First-principles data

SrAg2TeO6 [P21/c] by r²SCAN shifted to the HSE06 gap => calculated onset above band gap 0.06 eV, onset of direct absorption at 10 per μm 1.74 eV, efficiency of an ideal solar cell 0.5 μm thick by direct absorption 27.2 %
B3Ba3GdO9 [R-3] by r2SCAN => magnetisation 0.35 T
IrPd2Zn8 [Immm] by r2SCAN => elastic constant (C44) 48.4 GPa, elastic constant (C55) 74.3 GPa, elastic constant (C66) 29.2 GPa
La2Pd4Ge3Sb [P-4m2] by r2SCAN => states at Fermi level with spin-orbit coupling 0.58 per eV per atom
Sc6Pt5In [Cmmm] by r2SCAN => reflectance (450 nm) 26 %, reflectance (550 nm) 40 %, reflectance (633 nm) 53 %, reflectance (650 nm) 56 %
AgCaScSn [F-43m] by r2SCAN => states at the Fermi level per eV per atom of its element (Ca 3d) 0.49, states at the Fermi level per eV per atom of its element (Sc 3d) 1.14, states at the Fermi level per eV per atom of its element (Ag 4d) 0.029, states at the Fermi level per eV per atom of its element (Sn 5s) 0.023, states at the Fermi level per eV per atom of its element (Sn 5p) 0.083
C3In2Ti5 [R-3m] by r2SCAN => bulk modulus 151 GPa
Au4Pd5W [P4/mmm] by r2SCAN => elastic constant (C11) 287 GPa, elastic constant (C12) 120 GPa, elastic constant (C13) 157 GPa, elastic constant (C33) 223 GPa, elastic constant (C44) 68.4 GPa, elastic constant (C66) 32.2 GPa